Within HSE, Pt on Si's site next to interstitial O in diamond cubic Si (Fd-3m) (charge +1, spin 1/2, about Cs symmetry, nucleus: Pt with 4 Si at 2.33 to 2.37 Å, part of the defect and with the most spin) (remark: transition-metal guests' couplings missed their lab check; probably depends on the cell's size; the orbital term is left out, and may be large) is found to have a ¹⁹⁵Pt dipolar hyperfine constant A_dip (A∥ = A_iso + 2A_dip) of 203 MHz.
The Pt_Zn defect in zinc(II) oxide (charge +2, spin 1, about C3v symmetry, nucleus: Pt with 5 O at 2.00 to 2.03 Å, part of the defect and with the most spin) was studied in DD-PBE0 on HSE06 geometries (remark: transition-metal guests' couplings missed their lab check; the ground state is unsure; the orbital term is left out, and may be large), where its ¹⁹⁵Pt dipolar hyperfine constant A_dip (A∥ = A_iso + 2A_dip) equals -276 MHz.